| crystal | symmetry | functional | atomic volume [A^3/atom] |
|---|---|---|---|
| Ti5Mo4Ni | P4/mmm, No. 123 | HSE06 | 15.1 |
| Ti2CSb | P63/mmc, No. 194 | PET-OMat-S (machine-learned potential) | 15.1 |